{"formula": "As substituting for Si close to the interface of SiO2 with the polar 4H-SiC surfaces", "case": "2.5 Å into the amorphous SiO2 from interface 2, the C face, (000-1), of 4H-SiC against SiO2, at a site bonded to 1 C + 3 O", "xc": "TASK", "remark": "one site in one model; its depth differs with its charge; the same calculation in HSE06 missed its lab check", "defect effective U parameter centered on charge state 0 [eV]": 0.64}